Simulation summary

Q: What does r2SCAN+rVV10 with HSE06 band edges give for rhodium incorporated on the cadmium sublattice in wurtzite CdSe (remark: spin-orbit coupling matters here, and is left out; less sure for a partly filled d or f shell)?
A: The (0/+) defect level above the top of the valence band is 0.45 eV and the (0/+) defect level below the bottom of the conduction band is 1.14 eV.

Task: estimate the r2SCAN on r2SCAN+rVV10 geometries result for a vacuum-separated Hf0.5Zr0.5O2 (100) slab containing 6 cation planes and constructed from the non-centrosymmetric orthorhombic structure (space group Pca2_1) (P ∥ c, alternating Hf/Zr planes, 1×2 supercell, unpassivated, 1 Zn_Hf + 1 V_O per 51 Å² cell, dopants in the topmost cation layer of the face with the lower pre-doping vacuum level) (remark: not checked against measurements).
Answer: E_sol (wurtzite ZnO consumed, monoclinic HfO2 released) -0.038 eV per Zn and vacuum-level offset relative to its undoped value (high-E_vac face minus low-E_vac face, labelled prior to doping) 0.00 eV